atomic F on Al(CH3)-precovered (6.9 nm⁻²) Al/Rh-terminated RhAl(110), cell cross-section 1.01 nm^2 / rev-vdW-DF2 (remark: the surface itself rearranges; the layer rearranges into a higher form than its reference, and a lower one may exist) / shortest bond from adsorbate F to surface Al 1.72 Å
additional F atom adsorbed on the Al-terminated (100) surface of RuAl carrying 14.9 preadsorbed F per nm², cell cross-section 1.07 nm^2 / rev-vdW-DF2 (remark: the surface itself rearranges; the layer rearranges into a higher form than its reference, and a lower one may exist) / shortest bond from adsorbate F to surface Al 1.86 Å